[HSE06 on r2SCAN geometries] InGaZnO4 (amorphous, low density, 5.53 g/cm³), O atom (bonded to 2 In and 1 Ga; 3.36 Å from the defect) at an O vacancy holding two H (charge 0; as two H on metals; the missing O was bonded to 2 In and 2 Zn; nearest metals In at 2.0 Å, Zn at 2.2 Å, In at 2.3 Å, Zn at 2.5 Å and Zn at 3.5 Å) (remark: such values missed their lab check; a learned potential made the glass): ¹⁷O C_Q = 4.07 MHz
[r2SCAN] amorphous indium zinc oxide with an atomic In:Zn ratio of 1:3, O atom (bonded to 1 In and 3 Zn; 2.93 Å from the defect) at an O vacancy holding one H (charge +1; as H on metal; the missing O was bonded to 3 In and 1 Zn; nearest metals Zn at 2.0 Å, In at 2.1 Å, In at 2.2 Å, In at 2.7 Å and Zn at 2.8 Å) (remark: such values missed their lab check; a learned potential made the glass): ¹⁷O C_Q = 3.16 MHz, asymmetry ηQ of the quadrupole coupling tensor = 0.63
[LAK on r2SCAN geometries] amorphous In-Ga-Zn oxide (In:Ga:Zn = 1:3:2), O atom (of a hydroxyl; neighbours Ga at 1.90 Å (which has 4 O), Zn at 2.00 Å (4 O); H at 0.975 Å; 0.97 Å from the defect) at an O vacancy holding two H (charge +2; as one H on metal and a hydroxyl; the missing O was bonded to 2 Ga and 1 Zn; nearest metals Ga at 1.9 Å, Ga at 2.0 Å, Zn at 2.9 Å, Ga at 3.3 Å and Ga at 3.3 Å) (remark: such values missed their lab check; a learned potential made the glass; the sign means little, as η is near 1): ¹⁷O C_Q = 6.52 MHz, asymmetry ηQ of the quadrupole coupling tensor = 0.91
[HSE06 on r2SCAN geometries] amorphous indium zinc oxide with an atomic In:Zn ratio of 5:1, O atom (bonded to 3 In and 1 Zn; 2.61 Å from the defect) at an O vacancy holding two H (charge 0; as two H on metals; the missing O was bonded to 4 In and 1 Zn; nearest metals Zn at 1.7 Å, In at 2.4 Å, In at 2.6 Å, In at 2.7 Å and In at 2.7 Å) (remark: such values missed their lab check; a learned potential made the glass): ¹⁷O C_Q = -2.65 MHz
[HSE06 on r2SCAN geometries] amorphous In-Ga-Zn-O (In:Ga:Zn = 2:2:1), O atom (bonded to 2 Ga and 1 Zn; to 1 In, 2 Ga and 1 Zn without the defect; 3.99 Å from the defect) at interstitial H (charge +1; as a hydroxyl; nearest metals Ga at 2.2 Å, Ga at 2.5 Å, Ga at 2.7 Å, In at 2.8 Å and Ga at 3.3 Å) (remark: such values missed their lab check; a learned potential made the glass): ¹⁷O C_Q = -4.83 MHz
[r2SCAN] amorphous Ga-Zn oxide (Ga:Zn = 5:1), O atom (bonded to 3 Ga; 2.67 Å from the defect) at interstitial H (charge -1; as H on metal; nearest metals Ga at 1.6 Å, Ga at 2.4 Å, Ga at 2.9 Å, Ga at 3.0 Å and Zn at 3.1 Å) (remark: such values missed their lab check; a learned potential made the glass; usually not the lowest form at this charge): ¹⁷O C_Q = 3.93 MHz, asymmetry ηQ of the quadrupole coupling tensor = 0.68
[r2SCAN] amorphous In-Ga-Zn oxide (In:Ga:Zn = 3:1:1), O atom (bonded to 2 In and 1 Zn at 1.91 to 2.11 Å), defect-free, quenched sample 1 (remark: such values missed their lab check; a learned potential made the glass): ¹⁷O C_Q = 5.00 MHz, asymmetry ηQ of the quadrupole coupling tensor = 0.47
[HSE06 on r2SCAN geometries] amorphous indium zinc oxide with an atomic In:Zn ratio of 1:2, O atom (bonded to 1 In and 3 Zn; 2.91 Å from the defect) at an O vacancy holding one H (charge +1; as H on metal; the missing O was bonded to 2 In and 2 Zn; nearest metals Zn at 1.9 Å, In at 2.1 Å, In at 2.3 Å, Zn at 2.9 Å and Zn at 3.5 Å) (remark: such values missed their lab check; a learned potential made the glass): ¹⁷O C_Q = 2.45 MHz
[HSE06 on r2SCAN geometries] amorphous In-Ga-Zn oxide (In:Ga:Zn = 2:1:2), O atom (bonded to 1 Ga and 3 Zn; 3.46 Å from the defect) at an O vacancy holding two H (charge +2; as one H on metal and a hydroxyl; the missing O was bonded to 3 In and 1 Ga; nearest metals Ga at 1.8 Å, In at 2.3 Å, In at 2.5 Å, In at 2.5 Å and Ga at 3.6 Å) (remark: such values missed their lab check; a learned potential made the glass): ¹⁷O C_Q = -1.90 MHz
[HSE06 on r2SCAN geometries] amorphous In-Ga-Zn-O (In:Ga:Zn = 1:2:1), O atom (bonded to 3 Ga; 3.87 Å from the defect) at an O vacancy holding two H (charge +2; as one H on metal and a hydroxyl; the missing O was bonded to 1 Ga and 3 Zn; nearest metals Zn at 1.8 Å, Zn at 1.9 Å, Zn at 2.1 Å, Ga at 2.4 Å and In at 3.4 Å) (remark: such values missed their lab check; a learned potential made the glass): ¹⁷O C_Q = 6.44 MHz
[LAK on r2SCAN geometries] amorphous In-Ga-Zn oxide (In:Ga:Zn = 1:1:4), O atom (bonded to 4 Zn; 2.83 Å from the defect) at an O vacancy holding two H (charge 0; as two H on metals; the missing O was bonded to 2 Ga and 1 Zn; nearest metals Zn at 1.9 Å, Ga at 1.9 Å, Ga at 2.1 Å, Ga at 3.0 Å and Ga at 3.1 Å) (remark: such values missed their lab check; a learned potential made the glass; includes a lasting rearrangement of the glass; the sign means little, as η is near 1): ¹⁷O C_Q = -1.22 MHz
[HSE06 on r2SCAN geometries] amorphous In-Ga-Zn-O (In:Ga:Zn = 1:1:2), O atom (bonded to 2 Ga and 1 Zn; 3.74 Å from the defect) at interstitial H (charge -1; as H on metal; nearest metals Ga at 1.7 Å, In at 1.9 Å, Zn at 2.7 Å, In at 3.1 Å and Zn at 3.2 Å) (remark: such values missed their lab check; a learned potential made the glass; usually not the lowest form at this charge): ¹⁷O C_Q = -5.04 MHz
[LAK on r2SCAN geometries] amorphous Ga2O3, O atom (bonded to 3 Ga; 3.68 Å from the defect) at an O vacancy holding two H (charge 0; as two H on metals; the missing O was bonded to 3 Ga; nearest metals Ga at 1.7 Å, Ga at 1.9 Å, Ga at 2.1 Å, Ga at 2.9 Å and Ga at 3.2 Å) (remark: such values missed their lab check; a learned potential made the glass): ¹⁷O C_Q = 5.50 MHz
[LAK on r2SCAN geometries] amorphous In-Ga-Zn-O (In:Ga:Zn = 2:3:1), O atom (bonded to 1 In and 2 Ga; 2.92 Å from the defect) at an O vacancy (charge 0; the missing O was bonded to 1 In and 2 Ga; nearest metals Ga at 1.5 Å, Ga at 1.5 Å, In at 2.3 Å, Ga at 2.7 Å and Ga at 3.5 Å) (remark: such values missed their lab check; a learned potential made the glass): ¹⁷O C_Q = 5.21 MHz
[HSE06 on r2SCAN geometries] amorphous In-Ga-Zn-O (In:Ga:Zn = 4:2:3), O atom (bonded to 2 In and 1 Ga at 1.81 to 2.08 Å), pristine, quenched model 1 (remark: such values missed their lab check; a learned potential made the glass): ¹⁷O C_Q = 5.36 MHz
[HSE06 on r2SCAN geometries] amorphous In-Ga-Zn oxide (In:Ga:Zn = 4:1:1), O atom (bonded to 3 In and 1 Zn at 2.06 to 2.38 Å), defect-free, quenched sample 3 (remark: such values missed their lab check; a learned potential made the glass; the sign means little, as η is near 1): ¹⁷O C_Q = 3.58 MHz
[r2SCAN] amorphous indium gallium oxide with an atomic In:Ga ratio of 3:1, O atom (bonded to 3 In and 1 Ga at 1.91 to 2.20 Å), pristine, quenched model 3 (remark: such values missed their lab check; a learned potential made the glass; the sign means little, as η is near 1): ¹⁷O C_Q = 2.42 MHz, asymmetry ηQ of the quadrupole coupling tensor = 0.92
[HSE06 on r2SCAN geometries] amorphous In-Ga-Zn-O (In:Ga:Zn = 2:1:1), O atom (bonded to 3 In; 3.04 Å from the defect) at interstitial H (charge -1; as H on metal; nearest metals In at 1.9 Å, In at 1.9 Å, In at 2.9 Å, Zn at 3.3 Å and Ga at 3.4 Å) (remark: such values missed their lab check; a learned potential made the glass; usually not the lowest form at this charge): ¹⁷O C_Q = 4.31 MHz
[r2SCAN with semicore states] amorphous indium zinc oxide with an atomic In:Zn ratio of 1:1, O atom (bonded to 2 In and 2 Zn at 1.87 to 2.40 Å), pristine, quenched model 1 (remark: such values missed their lab check; a learned potential made the glass): ¹⁷O C_Q = -1.88 MHz
[LAK on r2SCAN geometries] a-In2O3, O atom (bonded to 4 In at 2.22 to 2.38 Å), pristine, quenched model 1 (remark: such values missed their lab check; a learned potential made the glass): ¹⁷O C_Q = -2.15 MHz
[LAK on r2SCAN geometries] amorphous In-Ga-Zn-O (In:Ga:Zn = 5:1:3), O atom (bonded to 2 In and 2 Zn; 3.19 Å from the defect) at an O vacancy holding two H (charge 0; as two H on metals; the missing O was bonded to 3 In and 1 Ga; nearest metals Ga at 1.9 Å, In at 2.3 Å, In at 2.3 Å, In at 2.4 Å and In at 3.5 Å) (remark: such values missed their lab check; a learned potential made the glass): ¹⁷O C_Q = -2.82 MHz
[r2SCAN with semicore states] amorphous In-Ga-Zn-O (In:Ga:Zn = 3:1:2), O atom (bonded to 2 In and 1 Ga at 1.82 to 2.08 Å), pristine, quenched model 2 (remark: such values missed their lab check; a learned potential made the glass): ¹⁷O C_Q = 5.72 MHz
[LAK on r2SCAN geometries] amorphous In-Ga-Zn-O (In:Ga:Zn = 10:1:1), O atom (bonded to 4 In; 3.17 Å from the defect) at an O vacancy (charge +2; the missing O was bonded to 3 In; nearest metals In at 2.1 Å, In at 2.3 Å, In at 2.5 Å, In at 2.9 Å and In at 3.4 Å) (remark: such values missed their lab check; a learned potential made the glass): ¹⁷O C_Q = 3.49 MHz
[LAK on r2SCAN geometries] amorphous In-Ga-Zn oxide (In:Ga:Zn = 3:2:1), O atom (bonded to 2 In and 1 Ga; 3.99 Å from the defect) at an O vacancy holding one H (charge -1; as H on metal; the missing O was bonded to 3 In and 1 Ga; nearest metals Ga at 1.6 Å, In at 1.7 Å, In at 2.3 Å, In at 2.5 Å and Ga at 3.7 Å) (remark: such values missed their lab check; a learned potential made the glass; it may ionize in a larger cell; metals trap two of the electrons, and in HSE06 such forms are almost never as stable as charge +1): ¹⁷O C_Q = 5.45 MHz